At the GGA-PBEsol level, Ti3Mo5 (Im-3m) shows a D(E) averaged from about 0.2 eV below to about 0.2 eV above E_F of 1.266 states/eV per atom, a G_H of 28.48 GPa, a VRH Young's modulus of 81.75 GPa, an elastic constant C11 of 293.3 GPa, an elastic constant C12 of 167.5 GPa and an elastic constant C44 of 15.67 GPa.

At the r²SCAN level, NiCuAl4 (P3m1) (-3% biaxial strain parallel to (10-10)) shows a D(E) averaged from about 0.2 eV below to about 0.2 eV above E_F of 0.309 states/eV per atom and a ⟨σ_∥⟩ (tension positive) of -7.546 GPa.

According to MS-B86bl, ScAg3 (P4/nmm) has a D(E) averaged from about 0.2 eV below to about 0.2 eV above E_F of 0.804 states/eV per atom.

According to GGA-PBEsol, Ca2W2N5 (C2/m) has a D(E) averaged from about 0.2 eV below to about 0.2 eV above E_F of 0.191 states/eV per atom.

At the PBEsol+D3 level, MgGeAs2 (magnesium germanium arsenide) (P-4m2) shows a D(E) averaged from about 0.2 eV below to about 0.2 eV above E_F of 0.153 states/eV per atom and a mean Fermi velocity ⟨v_F⟩ of 2.866 10⁵ m/s.

At the DFT-LDA level, Nb2Pt (I4/mcm) shows a D(E) averaged from about 0.2 eV below to about 0.2 eV above E_F of 0.954 states/eV per atom.

At the vdW-DF-C09 level, Rh3ReAs4 (Pm) (+2% equibiaxial strain in (001), other strain components zero) shows a D(E) averaged from about 0.2 eV below to about 0.2 eV above E_F of 0.564 states/eV per atom.

According to DFT-LDA, Sr2Pd4As3Pb (P-4m2) has a D(E) averaged from about 0.2 eV below to about 0.2 eV above E_F of 0.565 states/eV per atom.

According to HSE12s, Mo4VN4 (I4/m) has a D(E) averaged from about 0.2 eV below to about 0.2 eV above E_F of 0.252 states/eV per atom.

According to r²SCAN, Co3Si (Pm-3m) has a D(E) averaged from about 0.2 eV below to about 0.2 eV above E_F of 0.796 states/eV per atom, a mean Fermi velocity ⟨v_F⟩ of 3.421 10⁵ m/s, a spin polarization near E_F of -44.31 %, a G_H of 68.28 GPa, a VRH Young's modulus of 180.0 GPa and an elastic constant C11 of 198.1 GPa.

At the GGA-PBEsol level, AuAl (P2_13) shows a D(E) averaged from about 0.2 eV below to about 0.2 eV above E_F of 0.191 states/eV per atom.

According to EV93, Ni3AuCu2 (P6/mmm) has a D(E) averaged from about 0.2 eV below to about 0.2 eV above E_F of 0.969 states/eV per atom, a spin polarization near E_F of -56.91 % and a maximum spin magnetic moment on a single atom of 0.392 μB.

At the GGA-PBEsol level, Mn4C (Pm-3m) (remark: doubtful) shows a D(E) averaged from about 0.2 eV below to about 0.2 eV above E_F of 0.791 states/eV per atom, a spin polarization near E_F of 47.60 %, a G_H of 167.6 GPa, a VRH Young's modulus of 404.4 GPa, an elastic constant C11 of 542.9 GPa and an elastic constant C12 of 72.71 GPa.

According to HSE, V5AlC2 (Immm) has a D(E) averaged from about 0.2 eV below to about 0.2 eV above E_F of 0.319 states/eV per atom.

At the PBEsol+SOC level, Ru2CoPt4Ag (P4/mmm) shows a D(E) averaged from about 0.2 eV below to about 0.2 eV above E_F of 1.229 states/eV per atom, a maximum spin magnetic moment on a single atom of 1.897 μB and a largest orbital moment magnitude on any atom of 0.108 μB.

At the r²SCAN level, Na2Hg2CaBi2 (R-3m) (-1% biaxial strain in the (0001) plane) shows a D(E) averaged from about 0.2 eV below to about 0.2 eV above E_F of 0.336 states/eV per atom, an E_strained − E_unstrained of 1.243 meV per atom and a ⟨σ_∥⟩ (tension positive) of -0.631 GPa.

At the HSE level, CoPt4Ni2Cu (P4mm) shows a D(E) averaged from about 0.2 eV below to about 0.2 eV above E_F of 0.349 states/eV per atom, a spin polarization near E_F of -33.33 % and a maximum spin magnetic moment on a single atom of 2.457 μB.

At the MS2 level, La2Pt4InPb3 (P-4m2) shows a D(E) averaged from about 0.2 eV below to about 0.2 eV above E_F of 0.536 states/eV per atom.

At the HSE level, La3IrNi2Pb3 (P-62m) shows a D(E) averaged from about 0.2 eV below to about 0.2 eV above E_F of 0.313 states/eV per atom.

According to HSE, Pt4S (P-42_1c) (at p = 2.5 GPa) has a D(E) averaged from about 0.2 eV below to about 0.2 eV above E_F of 0.247 states/eV per atom.

At the GGA-PBEsol level, MgSc2Ir (P4/mmm) (+1% equibiaxial strain in (110), other strain components zero) shows a D(E) averaged from about 0.2 eV below to about 0.2 eV above E_F of 0.626 states/eV per atom, a mean Fermi velocity ⟨v_F⟩ of 3.863 10⁵ m/s, an E_strained − E_unstrained of 1.833 meV per atom and a ⟨σ_∥⟩ (tension positive) of 1.574 GPa.

According to r²SCAN+rVV10, Rh7Ag (Fm-3m) (-2.4% biaxial strain parallel to (001)) has a D(E) averaged from about 0.2 eV below to about 0.2 eV above E_F of 1.391 states/eV per atom, an E_strained − E_unstrained of 19.59 meV per atom and a ⟨σ_∥⟩ (tension positive) of -9.652 GPa.

According to GGA-PBEsol, rutile MoO2 (P42/mnm) (remark: doubtful: the cells may differ in a second way, such as a distortion that only some of them made, so their differences needn't come from the stated change) has a D(E) averaged from about 0.2 eV below to about 0.2 eV above E_F of 0.537 states/eV per atom, a spin polarization near E_F of 36.27 % and a maximum spin magnetic moment on a single atom of 1.659 μB.

According to LAK, TiAgSi2 (P4/nmm) (at the lattice parameters of HfAgSi2) has a D(E) averaged from about 0.2 eV below to about 0.2 eV above E_F of 0.495 states/eV per atom.